formula & case & theory & remark & result \\
\hline
CdTe(110)–TaC interface & - & r2SCAN & - & interfacial energy γ 1.27 J/m² \\
GaN(000-1)–Pt$_{2}$Ga$_{3}$ interface & - & r2SCAN & - & interfacial energy γ 1.46 J/m² \\
tetragonal AlGaAs$_{2}$(112) [zincblende (110)]/tetragonal CdSnP$_{2}$(110), fit 3 & - & r2SCAN+rVV10 & not checked against measurements & valence-band offset (film minus the substrate) -0.01 eV; conduction-band offset (film minus the substrate) 0.53 eV \\
tetragonal Sn(101)/trigonal AgScSe$_{2}$(10-10) stack & - & r2SCAN+rVV10 & - & shortest distance across the interface 2.73 Å \\
InP(001)–Y$_{5}$Si$_{3}$ interface & - & r2SCAN with HSE06 band edges & this method failed its lab check & E$_{c}$ − E$_{F}$ at the interface -0.02 eV; E$_{F}$ − E$_{v}$ at the interface 1.36 eV \\
monolayer ZrSeS stacked on monolayer HfS$_{3}$ & - & r2SCAN+rVV10 with HSE06 band edges & - & conduction-band offset (top layer minus the bottom layer) -0.222 eV \\
O-terminated diamond(110)–TaPd$_{3}$ interface & - & r2SCAN with HSE06 band edges & this method failed its lab check & E$_{c}$ − E$_{F}$ at the interface 3.19 eV; E$_{F}$ − E$_{v}$ at the interface 2.11 eV \\
cubic BAs(110)/rhombohedral CuRhO$_{2}$(10-14) stack & - & r2SCAN+rVV10 & - & shortest distance across the interface 1.39 Å \\
MgTe$_{0.4375}$S$_{0.5625}$/Mg$_{0.4375}$Hg$_{0.5625}$S heterojunction, coherently strained to (001)-oriented InP & - & HSE06 + spin-orbit coupling & - & conduction-band offset (second layer minus the first layer) -1.666 eV; valence-band offset (first layer minus the second layer) 0.646 eV; theoretical energy gap of the first layer 2.755 eV; theoretical energy gap of the second layer 1.735 eV \\
La$_{0.9}$Mg$_{0.1}$O$_{1.45}$ gate dielectric on GaN & - & r2SCAN with hybrid band edges & a learned potential made the glass & valence-edge offset (barrier for holes) 0.209 eV \\
monolayer ZrSe2 on TaN(110) & - & r2SCAN+rVV10 & - & W$_{ad}$ (unrelaxed) 1.804 J/m²; interfacial spacing 2.454 Å; contact work function 4.481 eV; sheet-induced vacuum level shift 0.516 eV \\
rhombohedral CaCN$_{2}$(01-12)/trigonal BaMg$_{2}$P$_{2}$(0001) stack & - & r2SCAN+rVV10 & - & work of separation 0.89 J/m²; shortest distance across the interface 2.13 Å; dipole potential step across the interface -1.01 eV \\
tetragonal CoSn$_{2}$(110)/orthorhombic PtF$_{4}$(010) stack & - & r2SCAN+rVV10 & - & shortest distance across the interface 1.98 Å; dipole potential step across the interface -5.52 eV \\
Fm-3m Pb(111) on P63/m Ba4Ta2O9(0001) & - & r2SCAN+rVV10 & - & shortest distance across the interface 2.36 Å; dipole potential step across the interface 2.74 eV \\
Im-3m W(110) on F-43m BP(110) & - & r2SCAN+rVV10 & - & shortest distance across the interface 2.22 Å; dipole potential step across the interface -0.09 eV \\
cubic InSb(111)A/hexagonal Al$_{5}$C$_{3}$N(0001) stack & - & r2SCAN+rVV10 & - & work of separation 0.57 J/m²; shortest distance across the interface 2.67 Å \\
R-3m Th3N4(0001) on Cmce BaB2Se6(001) & - & r2SCAN+rVV10 & - & work of separation 0.49 J/m²; shortest distance across the interface 2.83 Å; dipole potential step across the interface -0.42 eV \\
orthorhombic Ag$_{3}$Sn(001)/tetragonal ZnF$_{2}$(100) stack & - & r2SCAN+rVV10 & this method failed a lab check: work of separation & work of separation 0.34 J/m² \\
hexagonal Zr(10-10)/wurtzite-stannite Cu$_{2}$MgSiSe$_{4}$(110) stack & - & r2SCAN+rVV10 & - & shortest distance across the interface 2.65 Å; dipole potential step across the interface -0.54 eV \\
Ti(0001)/1L-HfSe$_{2}$ contact & - & r2SCAN+rVV10 with HSE06 band edges & this method failed a lab check: a barrier's change between two contacts, against spectra & E$_{c}$ − E$_{F}$ at the interface 0.426 eV; E$_{F}$ − E$_{v}$ at the interface 0.71 eV \\
P63/mmc AuSn(10-11) on P-3m1 TiSe2(0001) & - & r2SCAN+rVV10 & - & work of separation 0.69 J/m²; shortest distance across the interface 2.62 Å; CPD -0.86 eV \\
Si(001)–Ni$_{2}$Si interface, with Pt segregation & - & r2SCAN & - & interfacial energy γ 0.97 J/m² \\
P42/nmc HfO2(101) on R-3m KTbS2(0001) & - & r2SCAN+rVV10 with HSE06 band edges & 4f levels left out & valence-band offset (film minus the substrate) -5.36 eV; conduction-band offset (film minus the substrate) -2.20 eV \\
Pd impurity at the Ni site of the NiSi(010)/Si(001) heterointerface & 1.69×10¹⁴ cm⁻² & r2SCAN & an idealized interface; this method failed its lab check & energy of segregation to the interface from within NiSi -0.39 eV; Schottky barrier height change for electrons relative to the clean interface -0.01 eV \\